Computed values

1. Na₂NiO₂ (I4/mmm, No. 139): r2SCAN+rVV10 elastic shear modulus 30 GPa, Young's modulus E 77 GPa